When the 38.2° [111] asymmetric tilt grain boundary (0 1 -1)/(-5 8 -3) in fcc Ir is calculated with RPBE (remark: not checked against measurements), the grain boundary energy is 1.66 J/m².
When the Σ33 (441)[1-10] symmetric tilt grain boundary in fcc Rh is calculated with r²SCAN (remark: this method missed its lab check; a lower structure may exist; may depend on the cell's size), the grain boundary energy is 1.396 J/m² and the excess volume per area is 0.23 Å.
We ran r²SCAN on the CsCl-type RuAl Σ3 (11-1)/(-1-15)[1-10] asymmetric tilt boundary (remark: not checked against measurements) and found that its grain boundary energy is 1.034 J/m² and its excess volume per area is 0.23 Å.
When the Σ3 (112)[1-10] symmetric tilt grain boundary in fcc Cu is calculated with GGA-PBEsol (remark: the same calculation in r2SCAN missed its lab check), the grain boundary energy is 0.678 J/m².